Calculated properties

According to r²SCAN, a neutral oxygen interstitial in MgAgF4 (P2_1/c, No. 14) (24-atom supercell, referenced to the pure elements) (remark: doubtful: it includes the strain energy of another functional's geometry) has an E_form of 2.33 eV.
At the GGA-PBEsol level, a neutral palladium-on-lanthanum antisite defect in LaPdIn (P31m, No. 157) (27-atom supercell, referenced to the pure elements) shows an E_form of 2.10 eV.
At the rMS-RPBEl level, a neutral vacant silver site (6-fold site) in Ca3Ag4Al7 (P-1, No. 2) (28-atom supercell, referenced to the pure elements) (remark: doubtful: it includes the strain energy of another functional's geometry) shows an E_form of 1.17 eV.
At the rev-vdW-DF2 level, a neutral vacant zirconium site (site 3 of 3) in Zr5Ru6Al (Immm, No. 71) (24-atom supercell, referenced to the pure elements) (remark: doubtful: it includes the strain energy of another functional's geometry) shows an E_form of 4.68 eV.
According to r²SCAN, a neutral vacant antimony site in BaIn2Sb (P4mm, No. 99) (32-atom supercell, referenced to the pure elements) has an E_form of 1.90 eV.
At the MACE-MPA-0 (machine-learned potential) level, a neutral nickel-on-aluminum antisite defect in Hf4NiAl (P4/mcc, No. 124) (24-atom supercell, referenced to the pure elements) shows an E_form of -0.18 eV.
According to PET-MAD-S 1.6 (machine-learned potential), a neutral palladium-on-strontium antisite defect in BaSrMgPd (R3m, No. 160) (28-atom supercell, referenced to the pure elements) has an E_form of 0.57 eV.
At the MACE-MPA-0 (machine-learned potential) level, a neutral As vacancy (site 4 of 4) in Ga8PAs4Sb3 (Cm) (32-atom cell, from the pure elements) shows an E_form of 2.40 eV.
According to rev-vdW-DF2, a neutral hydrogen interstitial in Pd12In3Sb (P4/mmm, No. 123) (32-atom supercell, referenced to the pure elements) (remark: doubtful: it includes the strain energy of another functional's geometry) has an E_form of -0.19 eV.
According to SevenNet-0 (machine-learned potential), a neutral N vacancy (site 6 of 7) in InGa7N7As (Pm) (32-atom cell, from the pure elements) (remark: doubtful: it relaxed to a cell whose proportions differ from the given one's by over 8%) has an E_form of 0.67 eV.
At the r2SCAN+D3(BJ) level, a neutral O interstitial in HfTi2SnS8 (P3m1) (36-atom cell, from the pure elements) (remark: doubtful: it includes the strain energy of another functional's geometry) shows an E_form of -1.01 eV.
According to MS2, a neutral F interstitial in MgScAlO4 (Imma) (28-atom cell, from the pure elements) (remark: doubtful: it includes the strain energy of another functional's geometry) has an E_form of 0.99 eV.